Hf2GaC in R3m
functional: DFT (r2SCAN)
a-axis lattice constant: 3.265 angstrom
cell parameter along the c axis: 21.14 angstrom

Zn2PN3 in Cm, Ge substituting for Zn, 1 in 12
functional: DFT (r2SCAN)
a-axis lattice constant: 5.496 angstrom
length of lattice vector b: 9.366 angstrom
cell parameter along the c axis: 4.954 angstrom
average nearest-neighbor distance at the 4-coordinate dopant site: 2.205 angstrom
change in average atomic volume: 1.708 %

NaBiZr2O6 in R3, Sn substituting for Bi, 1 in 4
functional: hybrid DFT (HSE06)
a-axis lattice constant: 5.697 angstrom
cell parameter along the c axis: 14.40 angstrom
average nearest-neighbor distance at the 6-coordinate dopant site: 2.269 angstrom
change in average atomic volume: -1.083 %

OPb2Ti6 in P-3m1, no. 164
functional: DFT (r2SCAN)
a-axis lattice constant: 5.976 angstrom
cell parameter along the c axis: 4.810 angstrom
mass per unit volume: 8.012 g/cc
mean nearest-neighbour (NN) spacing: 2.296 angstrom
shortest interatomic distance: 2.101 angstrom

AuCa6Ga12Mg6Pd11 in P31m, no. 157
functional: DFT (r2SCAN)
a-axis lattice constant: 7.591 angstrom
cell parameter along the c axis: 13.79 angstrom

MgNiF5 in C2/c
functional: DFT (r2SCAN)
remark: not the ground state
a-axis lattice constant: 8.327 angstrom
length of lattice vector b: 5.879 angstrom
cell parameter along the c axis: 7.391 angstrom

MoSi2-type AlAu2 in I4/mmm, no. 139
functional: DFT (r2SCAN)
a-axis lattice constant: 3.334 angstrom
cell parameter along the c axis: 8.840 angstrom

AlPt3 in I4/mcm, no. 140, As substitutional on Al (As_Al), 1 out of 8
functional: DFT-PBEsol
a-axis lattice constant: 5.465 angstrom
cell parameter along the c axis: 7.851 angstrom
average nearest-neighbor distance at the 12-coordinate dopant site: 2.769 angstrom
change in average atomic volume: 0.682 %